transition-state theory on rev-vdW-DF2//r2SCAN+rVV10 run on OH-terminated amorphous SiO2 (4.1 OH nm⁻²), dicarbonyl(cyclopentadienyl)(ethyl)ruthenium adsorbed, 1.45 nm² surface unit cell (remark: not checked against measurements; one patch of a glass that a learned potential made; the slab has a lower form) finished: Arrhenius activation energy of molecular desorption (250 °C) = 0.85 eV, log10 of the rate constant of molecular desorption in s⁻¹ (150 °C) = 9.1, log10 of the rate constant of molecular desorption in s⁻¹ (250 °C) = 11.1, log10 of the rate constant of molecular desorption in s⁻¹ (350 °C) = 12.4